{"compound": "L10 TiAl(111) with one adsorbed O atom per cell", "system": "surface area per cell: 111 Å²", "method": "r2SCAN meta-GGA", "mean Al-O bond length between added atoms and substrate [Å]": 1.88, "mean Ti-O bond length between added atoms and substrate [Å]": 1.92}
{"compound": "CsCl-type RhAl(110) with 8.0 O atoms per nm², deposited at random and annealed", "system": "mean of 2 samples, 100 Å² surface cell", "method": "r2SCAN meta-GGA", "mean Al-O bond length between added atoms and substrate [Å]": 1.77, "mean Rh-O bond length between added atoms and substrate [Å]": 2.31}
{"compound": "D513 Ni2Al3(11-20) with one adsorbed O atom per cell", "system": "135 Å² surface cell", "method": "r2SCAN meta-GGA", "mean Al-O bond length between added atoms and substrate [Å]": 1.77, "mean Ni-O bond length between added atoms and substrate [Å]": 2.05}
{"compound": "L12 Al3Li(111) with 16.2 O atoms per nm², deposited at random and annealed", "system": "mean value from 2 model surfaces, 111 Å² per periodic surface cell", "method": "r2SCAN meta-GGA", "mean Al-O bond length between added atoms and substrate [Å]": 1.79, "mean Li-O bond length between added atoms and substrate [Å]": 1.92}
{"compound": "P-3m1 Pt2Al3(01-12) with one adsorbed O atom per cell", "system": "surface area per cell: 151 Å²", "method": "r2SCAN meta-GGA", "mean Al-O bond length between added atoms and substrate [Å]": 1.72}